[DFT-r2SCAN] cubic Pd₇Yb₄Ge₆ (Im-3m) (remark: the magnetic order is undecided): net magnetic moment = 0.05 μB/atom
[r2SCAN+rVV10] Ca4PBr5 (C2/m): net magnetic moment = 0.00 μB/atom
[DFT-PBEsol] tetragonal Ac₃YSb₂ (P-4m2): net magnetic moment = 0.00 μB/atom
[DFT-r2SCAN] tetragonal BiAu₂Mg₃ (P4/mmm): net magnetic moment = 0.00 μB/atom
[DFT-r2SCAN] cubic RhCaLi₂ (Fm-3m): net magnetic moment = 0.00 μB/atom
[DFT-r2SCAN] Cs2PbO3 (Cmcm): net magnetic moment = 0.00 μB/atom
[DFT-r2SCAN] orthorhombic Al₉Re₃Pa₂ (Cmcm): net magnetic moment = 0.00 μB/atom
[DFT-r2SCAN] SrCd4 (I4/mmm): net magnetic moment = 0.00 μB/atom